non-crystalline LaAlO3, reaction La-O + H2 → La-H + H-O of one molecule with one La-O bond, at one 2.79 Å bond picked for a low transition state, with the attacked La bonded to 6 O, and the leaving O to 4 La at angles of 87°, 127° and 130° to the bond, before the molecule comes
functional: r2SCAN+rVV10
remark: a learned potential made the glass
Bader charge of the attacked La: 2.12 e
Bader charge of the leaving O: -1.36 e

non-crystalline La2O3, reaction La-O + HCl → La-Cl + H-O of one molecule with one La-O bond, at one 2.46 Å bond picked as typical, with the attacked La bonded to 7 O, and the leaving O to 4 La at angles of 104°, 106° and 135° to the bond, before the molecule comes
functional: r2SCAN+rVV10
remark: a learned potential made the glass
Bader charge of the attacked La: 2.08 e
Bader charge of the leaving O: -1.40 e